Simulation summary

* Ti2IrAl5 (C222): DFT-r2SCAN electron-phonon mass enhancement parameter λ 0.563, electronic mean free path at T = 300 K 3.974 nm